According to r2SCAN+U, YbCuO2 (R-3m) (remark: the magnetic order is undecided) has a site magnetic moment (max.) of 0.89 μ_B, a volume magnetization μ0M of 0.20 T and a lowest energy among non-FM spin configurations, referenced to FM of -0.3 meV per magnetic atom.

At the r2SCAN+U level, rhombohedral HfO₃V (R3c) shows a modulus of rigidity of 77 GPa and a modulus of elasticity in tension of 203 GPa.

According to vdW-DF3-opt2, 2H-S₂Ta (P6₃/mmc) has a net magnetic moment μ of 0.0 μB/atom.

At the r2SCAN level, Y2ThRu6 (R-3m) shows a calculated bandgap energy of 0.0 eV.

At the r2SCAN level, monoclinic Be₂Ge₃O₈ (P2/m) shows a modulus of rigidity of 136 GPa and a modulus of elasticity in tension of 334 GPa.

At the r2SCAN level, monoclinic BBiO₃ (Cc) shows a modulus of rigidity of 39 GPa and a modulus of elasticity in tension of 100 GPa.

According to r2SCAN, monoclinic Si₁₀Ta₂W₃ (C2/m) has an atomic volume of 14 Å³ per atom.

At the Boltzmann equation in PET-MAD, on a structure that the potential relaxed and DFT didn't level, orthorhombic Na₂NiO₂ (Pnnm) (temperature: 300) shows a relative coherence contribution to the lattice thermal conductivity at 300 K (BTE, machine-learned potential) of 6.60 %, a relative contribution of four-phonon processes to the scattering of heat-carrying modes at 300 K, from the Boltzmann transport equation with a machine-learned potential of 18.5 %, a Λ50 at 300 K (phonon BTE, MLIP) of 5.7 nm, a lattice thermal conductivity along the a axis at 300 K from the Boltzmann transport equation with a machine learning interatomic potential of 2.44 W/m-K, a κph,b (300 K, MLIP + BTE) of 2.87 W/m-K and a lattice thermal conductivity κL in the c direction at 300 K from the phonon BTE with a machine learning interatomic potential of 12.27 W/m-K.

At the r2SCAN+U level, Sr2La2TaNbV2O12 (Pc) shows a ΔHf of -3.3 eV per atom.

According to r2SCAN, monoclinic N₃O₃₇W₁₅ (C2/m) has an atomic volume of 13 Å³ per atom.

At the r2SCAN+U level, delafossite CuGaO₂ (R-3m) (temperature: 300) shows a largest principal value of the r2SCAN+U BTE lattice thermal conductivity tensor at 300 K of 39.97 W/m-K, an average lattice thermal conductivity of the isotopically pure crystal at 300 K (BTE, r2SCAN+U) of 29.45 W/m-K, a four-phonon scattering fraction for heat-carrying modes at 300 K from the Boltzmann transport equation with r2SCAN+U of 14.5 %, a r2SCAN+U BTE phonon MFP at 50% thermal conductivity accumulation at 300 K of 117.5 nm, a r2SCAN+U phonon thermal conductivity in the a direction at 300 K from Boltzmann transport theory of 23.45 W/m-K and a r2SCAN+U phonon thermal conductivity in the b direction at 300 K from the Boltzmann transport equation of 23.45 W/m-K.

At the r2SCAN+rVV10 level, Li4CuHgGe2 (P-4m2) shows a mass per unit volume of 6.28 g/cm^3, an energy relative to the most stable decomposition products of 5 meV per atom, a cohesive energy per atom of 2.76 eV per atom and a density of states at the Fermi level of 0.21 per eV per atom.

At the r2SCAN level, L12 Au₃Pt (Pm-3m) shows an atomic volume of 17 Å³ per atom.

At the HSE06 level, hexagonal NaO₂Ta (P6₃/mmc) shows a calculated Eg (direct) of 2.38 eV and a bandgap calculated with spin–orbit coupling (SOC) of 2.29 eV.

At the ensemble Monte Carlo (on r2SCAN's valleys corrected by HSE06) level, monoclinic ordered Hg₀.₄Zn₀.₆Se (C2) (bands: hse06, direction: fastest, kelvin: 300, field: 100, length: 50) shows an average electron transit velocity for the first 50 nm traveled in a 100 kV/cm field of 4.32 10⁷ cm/s and an electron drift mobility in the field direction from Monte Carlo simulation of 1300 cm²/Vs.

At the r2SCAN level, a tetragonal Mg₅SbSi(1 1 2) slab (P4/mmm) shows a work function of 3.5 eV.

At the r2SCAN level, the (100) surface of Zn5Ga12O2N14 (Pm) (remark: may be polar) shows an E_surf of 1.7 J m⁻².

According to Ziman's formula (on r2SCAN's electron-phonon coupling, with PBEsol's spin-orbit correction), orthorhombic Ge₄RbTe₄Ti₄ (Cmmm) (spin-orbit: if heavy) has a temperature coefficient of the phonon-limited resistivity at 300 K (r2SCAN, with any spin-orbit correction) of 0.378 % per K.

At the r2SCAN+rVV10 level, tetragonal In₅SbTe₄ (I4/mmm) shows a net magnetic moment μ of 0.0 μB/atom.

According to r2SCAN+D4, hexagonal Cl₂Hf (P6₃/mmc) has a calculated bandgap energy of 1.0 eV.

According to r2SCAN, rhombohedral Pt₃S₂Sn₂ (R-3m) has an atomic volume of 20 Å³ per atom.

According to r2SCAN+U+rVV10, cubic CrNi₆O₈ (Fm-3m) has a frequency of the most intense infrared-active mode of 390 cm^-1, an IR intensity of the strongest mode of 2668 km/mol per formula unit, a total IR intensity per unit volume of 67.26 km/mol per Å³, a relative contribution of the strongest band to the total infrared intensity of 28 % and a frequency of the highest optical mode at q = 0 neglecting LO–TO splitting of 613 cm^-1.

According to r2SCAN, cubic GdRu₂Ta (Fm-3m) (remark: the magnetic order is undecided) has a site magnetic moment (max.) of 7.02 μ_B, a volume magnetization μ0M of 1.17 T, an absolute DOS spin polarization at EF of 19 % and a lowest energy among non-FM spin configurations, referenced to FM of 4 meV per magnetic atom.

At the r2SCAN level, a monoclinic Ca₃N₇Ti₄(2 0 -3) slab (C2/m) shows an E_surf of 1.2 J m⁻².

At the r2SCAN level, a monoclinic Be₂K₂O₉Si₃(1 0 0) slab (P2₁/c) (same orientation, cut at a different position) shows an E_surf of 0.4 J m⁻².

At the r2SCAN+rVV10 level, MgZnAs2 (Pca21) shows a bulk modulus of 62 GPa.

According to r2SCAN with the coupling to phonons, orthorhombic HPd (Pbam) has an electronic heat capacity coefficient γel (r2SCAN functional) of 1.33 mJ/(mol K²).

At the AMSET without the carriers' screening of phonons (r2SCAN's bands fitted to HSE06's, with spin-orbit coupling) level, tetragonal ordered GaSb₀.₈P₀.₂ (I-4) (temperature: 900, bands: hse06, carriers: holes, doping: 19) shows an AMSET thermopower at 900 K for 10¹⁹ cm⁻³ hole doping of 392 uV/K, a p-type PF_max (AMSET, 900 K) of 62.2 μW/(cm K²), a (S²σ)_max for hole doping along the highest-PF axis (AMSET, T = 900 K) of 62.3 μW/(cm K²), a ratio of the maximum p-type power factor along the best axis to the worst-axis power factor at the same carrier concentration (AMSET, 900 K) of 1.0 and a p-type zT_max at 900 K for an assumed κ_lat of 2.06.

At the r2SCAN level, SiO2 (I-42d) shows a ΔHf of -3.0 eV per atom. Experiment gives SiO2 (low-quartz, P3121) a formation enthalpy of -3.1461 eV/atom (298 K).

According to HSEsol, of the electrons alone, at long wavelengths, NaCaBr5 (Pnma) has a refractive index anisotropy (Δn) of 0.834 and a refractive index of 1.893.

At the r2SCAN, from the optical spectrum level, half-Heusler CuMgSn shows an intraband plasma frequency of 7.11 eV.

According to r2SCAN, monoclinic AsIn₂Na₂Sb₇ (P2₁/m) (temperature: 300) has a lattice thermal conductivity along the most conductive direction at 300 K (BTE, r2SCAN) of 1.52 W/m-K, a direction-averaged phonon thermal conductivity of the isotopically pure crystal at 300 K from the Boltzmann transport equation with r2SCAN of 0.76 W/m-K, a 4ph scattering rate Γ_4ph normalised by the total rate for heat-carrying modes at 300 K (BTE with r2SCAN force constants) of 19.7 %, a Λ50 at 300 K (phonon BTE, r2SCAN) of 10.6 nm, a lattice contribution to the thermal conductivity along a at 300 K (Boltzmann transport, r2SCAN functional) of 0.37 W/m-K and a b-axis lattice thermal conductivity at 300 K from the Boltzmann transport equation with r2SCAN of 1.52 W/m-K.